Calculated properties

Calculations on the gas-phase oxidative addition Ir(MeCp) + CH4 → IrH(MeCp)(CH3) with ωB97X-D3(BJ) yield a Hirshfeld charge of Ir in the first reactant of 0.03 e, an internuclear distance of the reacting C–H bond in the second reactant of 1.10 Å, a MBO(C–H) for the reacting bond in the second reactant of 1.00 and a C Hirshfeld charge (reactant 2) of -0.17 e.

Calculations on the gas-phase oxidative addition IrCp(CO) + HI → IrHCpI(CO) with ωB97X-D3(BJ) yield a Hirshfeld charge of Ir in the first reactant of 0.03 e, an internuclear distance of the reacting I–H bond in the second reactant of 1.61 Å, a MBO(I–H) for the reacting bond in the second reactant of 0.99 and an I Hirshfeld charge (reactant 2) of -0.06 e.

Calculations on gas-phase CH₄ oxidative addition at the iridium center of [Ir(acac)(CO)₂] affording [IrH(acac)(CH₃)(CO)₂] (acac: acetylacetonate) with ωB97X-D3(BJ) yield a Hirshfeld charge of Ir in the first reactant of 0.09 e, an internuclear distance of the reacting C–H bond in the second reactant of 1.10 Å, a MBO(C–H) for the reacting bond in the second reactant of 1.00 and a C Hirshfeld charge (reactant 2) of -0.17 e.

Calculations on the gas-phase oxidative addition IrCp(CO) + SiH4 → IrH(SiH3)Cp(CO) with ωB97X-D3(BJ) yield a Hirshfeld charge of Ir in the first reactant of 0.03 e, an internuclear distance of the reacting Si–H bond in the second reactant of 1.48 Å, a MBO(Si–H) for the reacting bond in the second reactant of 0.96 and a Si Hirshfeld charge (reactant 2) of 0.29 e.

Calculations on the gas-phase oxidative addition IrCp(CO) + H2O → IrHCp(OH)(CO) with ωB97X-D3(BJ) yield a Hirshfeld charge of Ir in the first reactant of 0.03 e, an internuclear distance of the reacting O–H bond in the second reactant of 0.96 Å, a MBO(O–H) for the reacting bond in the second reactant of 1.00 and an O Hirshfeld charge (reactant 2) of -0.33 e.

Calculations on the gas-phase oxidative addition Ir(EtCp) + CH3OH → IrH(CH3O)(EtCp) with ωB97X-D3(BJ) yield a Hirshfeld charge of Ir in the first reactant of 0.04 e, an internuclear distance of the reacting O–H bond in the second reactant of 0.96 Å, a MBO(O–H) for the reacting bond in the second reactant of 0.98 and an O Hirshfeld charge (reactant 2) of -0.26 e.

Calculations on the gas-phase oxygen transfer Ir(C2H4)Cp + N2O → IrO(C2H4)Cp + N2 with ωB97X-D3(BJ) yield a Hirshfeld charge of Ir in the first reactant of 0.16 e, an internuclear distance of the reacting N–O bond in the second reactant of 1.18 Å, a MBO(N–O) for the reacting bond in the second reactant of 1.74 and a Hirshfeld stockholder charge on the N atom where the second reactant reacts of 0.22 e.

With ωB97X-D3(BJ), we obtain for the gas-phase oxidative addition Ir(MeCp) + HCl → IrH(MeCp)Cl a Hirshfeld charge of Ir in the first reactant of 0.03 e, an internuclear distance of the reacting Cl–H bond in the second reactant of 1.28 Å, a MBO(Cl–H) for the reacting bond in the second reactant of 0.99 and a Cl Hirshfeld charge (reactant 2) of -0.13 e.

Calculations on the gas-phase oxidative addition IrCp(CO) + H2 → IrH2Cp(CO) with ωB97X-D3(BJ) yield a Hirshfeld charge of Ir in the first reactant of 0.03 e, a length of the reacting H–H bond in the second reactant of 0.76 Å and a Mayer bond order of the reacting H–H bond in the second reactant of 1.00.

Calculations on gas-phase CH₃CH₂I oxidative addition at the iridium center of [Ir(acac)(CO)₂] affording [Ir(C₂H₅)(acac)I(CO)₂] (acac: acetylacetonate) with ωB97X-D3(BJ) yield a Hirshfeld charge of Ir in the first reactant of 0.09 e, an internuclear distance of the reacting C–I bond in the second reactant of 2.13 Å, a MBO(C–I) for the reacting bond in the second reactant of 1.03 and a Hirshfeld stockholder charge on the C atom where the second reactant reacts of -0.08 e.

With ωB97X-D3(BJ), we obtain for the gas-phase oxidative addition Ir(acac)(CO) + CH3OH → IrH(CH3O)(acac)(CO) (acac: acetylacetonate) a Hirshfeld charge of Ir in the first reactant of 0.11 e, an internuclear distance of the reacting O–H bond in the second reactant of 0.96 Å, a MBO(O–H) for the reacting bond in the second reactant of 0.98 and an O Hirshfeld charge (reactant 2) of -0.26 e.

With ωB97X-D3(BJ), we obtain for gas-phase H₂O oxidative addition at the iridium center of [Ir(acac)(CO)] affording [IrH(acac)(OH)(CO)] (acac: acetylacetonate) a Hirshfeld charge of Ir in the first reactant of 0.11 e, an internuclear distance of the reacting O–H bond in the second reactant of 0.96 Å, a MBO(O–H) for the reacting bond in the second reactant of 1.00 and an O Hirshfeld charge (reactant 2) of -0.33 e.

With ωB97X-D3(BJ), we obtain for the gas-phase oxidative addition of HCl to Ir(Me-amd)(CO) to give IrH(Me-amd)Cl(CO) (Me-amd: N,N'-dimethylacetamidinate) a Hirshfeld charge of Ir in the first reactant of 0.06 e, an internuclear distance of the reacting Cl–H bond in the second reactant of 1.28 Å, a MBO(Cl–H) for the reacting bond in the second reactant of 0.99 and a Cl Hirshfeld charge (reactant 2) of -0.13 e.

Calculations on the gas-phase oxidative addition Ir(C2H4)(acac) + H2 → IrH2(C2H4)(acac) (acac: acetylacetonate) with ωB97X-D3(BJ) yield a Hirshfeld charge of Ir in the first reactant of 0.18 e, a length of the reacting H–H bond in the second reactant of 0.76 Å and a Mayer bond order of the reacting H–H bond in the second reactant of 1.00.

Calculations on the gas-phase oxidative addition IrCl3 + H2 → IrH2Cl3 with ωB97X-D3(BJ) yield a Hirshfeld charge of Ir in the first reactant of 0.28 e, a length of the reacting H–H bond in the second reactant of 0.76 Å and a Mayer bond order of the reacting H–H bond in the second reactant of 1.00.

With ωB97X-D3(BJ), we obtain for the gas-phase oxidative addition Ir(C2H4)Cp + SiH2Cl2 → Ir(SiH2Cl)(C2H4)CpCl a Hirshfeld charge of Ir in the first reactant of 0.16 e, an internuclear distance of the reacting Si–Cl bond in the second reactant of 2.04 Å, a MBO(Si–Cl) for the reacting bond in the second reactant of 1.18 and a Si Hirshfeld charge (reactant 2) of 0.35 e.